First-principles data

Q: What does DFT (r2SCAN) give for interstitial O near the interface of orthorhombic Hf0.5Zr0.5O2(100) on amorphous SiO2 (1.3 Å into the amorphous SiO2 from interface 1, bonded to 1 O + 1 Si at charge 0, bonded to 1 Hf + 1 Si at charge -2) (remark: one site in one model; the same calculation in HSE06 missed its lab check)?
A: The Hubbard U of the defect level, U_eff, with q = -1 as the middle charge state is -0.93 eV.

Task: estimate the TASK result for zinc substituting for hafnium near the interface of amorphous HfO₂ on amorphous InGa₃Zn₂O₈ (distance to interface 2 = 1.3 Å, in a-HfO₂, O coordination number 6) (remark: one site in one model; not converged with the cell's size; the same calculation in HSE06 missed its lab check).
Answer: Hubbard U of the defect level, U_eff, with q = -1 as the middle charge state 0.07 eV

Task: estimate the TASK result for gallium vacancy in the vicinity of the interface between a pseudomorphic In₀.₅Ga₀.₅As layer and InP(001) (2.3 Å from interface 1 on the In₀.₅Ga₀.₅As side, site with 4 As neighbors) (remark: one site in one model; the defect moves or rebonds away from this site; not converged with the cell's size; the same calculation in HSE06 missed its lab check).
Answer: Hubbard U of the defect level, U_eff, with q = +2 as the middle charge state -0.60 eV, Hubbard U of the defect level, U_eff, with q = +1 as the middle charge state 1.19 eV, Hubbard U of the defect level, U_eff, with q = 0 as the middle charge state 0.20 eV, Hubbard U of the defect level, U_eff, with q = -1 as the middle charge state -1.00 eV and Hubbard U of the defect level, U_eff, with q = -2 as the middle charge state 0.78 eV

Task: estimate the hybrid DFT (HSE06) result for V_N near the Al₀.₅Ga₀.₅N/GaN(0001) interface, with the Al₀.₅Ga₀.₅N pseudomorphic (in Al₀.₅Ga₀.₅N, 3.5 Å from interface 1 (GaN (0001), Ga face, against Al₀.₅Ga₀.₅N), 2 Al + 2 Ga neighbours) (remark: one site in one model; this method missed its lab check).
Answer: Hubbard U of the defect level, U_eff, with q = +2 as the middle charge state -0.20 eV, Hubbard U of the defect level, U_eff, with q = +1 as the middle charge state 2.78 eV and Hubbard U of the defect level, U_eff, with q = 0 as the middle charge state 0.27 eV